Simulation summary

LaAgMo2O8 (space group I-4); DFT (r2SCAN); formation energy: -2.40 eV/atom